Calculated properties

compound; symmetry; system; method; result
AlGa5As6; P3m1; -; GGA-PBEsol; average volume per atom 23 Å3/atom
GeSi3C4; P3m1; -1.5% biaxial strain in the (0001) plane, other dimensions held; GFN1-xTB (tight binding); theoretical bandgap energy 2.6 eV
CoWGe; P-62m; -; GGA-PBEsol; net magnetization 0.3 μ_B/atom
rock-salt SnSb; Fm-3m; +1% uniaxial strain along [111]; DFT-LDA; "strain energy per atom 0.366 meV atom⁻¹; uniaxial tensile stress (negative in compression) 0.405 GPa"
Ag2H; P-3m1; -; SevenNet-0 (machine-learned potential); ΔHf 0.1 eV/atom
ordered Ge0.75Si1.25C; Pm; (100) in-plane biaxial strain of +1.6%, no out-of-plane cell relaxation; DFT-LDA; theoretical bandgap energy 0.0 eV
Sc3GaO6; R3; -0.5% (0001) biaxial strain; GW (G0W0@PBE); theoretical minimum direct energy gap 6.630 eV
ilmenite-type KSbO3; -; -; HSE06@PBE; theoretical minimum direct energy gap 4.717 eV